DFT results

When the reaction Sn* + 4 F* + CH3SH(g) → Sn vacancy + SnF3(SCH3)(g) + HF(g) at a top Sn atom (originally bonded to 5 O and 1 F) on fluorinated rutile SnO2(110) (9.3 F/nm²) (lateral cell area of 1.29 nm²) is calculated with ωB97M-V//r2SCAN+rVV10 (remark: r2SCAN+rVV10 missed its lab check on which materials etch; sensitive to the slab's thickness), the overall reaction energy per removed atom is 5.62 eV.

We ran optB88-vdW//rev-vdW-DF2 on the reaction Co(iPr-amd)2(g) + 2/3 Si3H8(g) → CoSi2(s) + 2 HiPr-amd(g) + 5/3 H2(g) (HiPr-amd: N,N'-diisopropylacetamidine, iPr-amd: N,N'-diisopropylacetamidinate) (remark: this method missed its lab check, putting depositions too far uphill) and found that its reaction energy without zero-point or thermal corrections is -3.23 eV, its Δ_rG at 200 °C, p_i = 1 bar for every gas is -4.31 eV, its Δ_rG at 300 °C, p_i = 1 bar for every gas is -4.55 eV and its Δ_rG at 400 °C, p_i = 1 bar for every gas is -4.79 eV.

We ran r2SCAN-D4/SMD//B3LYP-D4 with 12 explicit outer waters on the aqueous half-reaction [Cu(NO3)3(H2O)3]⁻ + e⁻ ⇌ [Cu(NO3)3(H2O)]²⁻ + 2 H2O (ligand, in any protonation state: nitrate) (remark: the method's mean absolute error on like measurements is 0.30 V) and found that its standard electrode potential relative to the standard hydrogen electrode (SHE) is -0.06 V.

We ran DFT-r2SCAN on an O atom (bonded to 2 In and 1 Zn; 3.86 Å from the defect) at an O vacancy (charge +2; the missing O was bonded to 1 In, 1 Ga and 1 Zn; nearest metals Ga at 2.4 Å, In at 2.5 Å, Zn at 2.6 Å, Ga at 2.8 Å and Zn at 3.3 Å) in low-density amorphous InGaZnO4 (5.24 g/cm³) (remark: such values missed their lab check; a learned potential made the glass) and found that its nuclear quadrupole coupling constant C_Q of ¹⁷O is 5.71 MHz and its quadrupolar asymmetry is 0.17.

When the cyclo[C(CHCH2)CCCHCH](a) → cyclo[C(CHCH)CCCHCH](a) + H(a) step on a NiAl(100) slab with Al termination is calculated with rev-vdW-DF2 (remark: this method missed its lab check), the activation barrier relative to the adsorbed reactant is 0.73 eV.

When a Ga atom (bonded to 5 O at 1.85 to 2.10 Å) in amorphous In-Ga-Zn oxide (In:Ga:Zn = 1:2:1) (defect-free, quenched sample 7) is calculated with r2SCAN with semicore states (remark: such values missed their lab check; a learned potential made the glass), the C_Q (e²qQ/h) of ⁷¹Ga is -12.3 MHz.

We ran transition-state theory on r2SCAN+rVV10 on the reaction Si-O + HBr → Si-Br + H-O of one molecule with one Si-O bond in amorphous MgSiO3 (at one 1.64 Å bond picked for a low transition state, with the attacked Si bonded to 4 O, and the leaving O to 2 Si and 1 Mg at angles of 124° and 130° to the bond) (remark: not checked against measurements; a learned potential made the glass; other bonds change too; may be several orders of magnitude too high; the search is unsure in glasses with a metal; includes the molecule's move from another atom, where it may react more easily; rough, as the saddle's unstable mode wasn't resolved; no tunnelling or back reaction) and found that its log10 of the rate constant in s⁻¹ from the pre-reaction complex at 25 °C is -4.5.

When a Cl atom (bonded to Ta, and to Si of the surface) of intact adsorbed TaCl5 on bare (010) surface of NiSi (space group Pnma, b < a and b < c) (0.89 nm⁻² coverage) is calculated with r2SCAN ΔSCF on r2SCAN+rVV10 geometries (remark: not checked against measurements; the thin slab distorts; the surface is metastable, as it has a lower form; at best metastable, as a reacted form is lower), the ΔE_B(Cl 2p3/2) + Φ(adsorbate-free surface), relative to the average over 5 Cl bonded to Ta in gaseous TaCl5 is -1.84 eV, the initial-state part of the Cl 2p3/2 shift (relative to Cl bonded to Ta in gaseous TaCl5, a mean over 5 such atoms, after adding the adsorbate-free surface's work function) is 0.37 eV and the final-state (screening) part of the Cl 2p3/2 shift (relative to Cl bonded to Ta in gaseous TaCl5, a mean over 5 such atoms, after adding the adsorbate-free surface's work function) is -2.21 eV.